DFT results

r2SCAN meta-GGA predicts that delafossite CuInO2 (temperature: 300 K) has a lattice thermal conductivity (a) of 26 W/(m K), a lattice thermal conductivity (b) of 26 W/(m K) and a lattice thermal conductivity (c) of 37 W/(m K).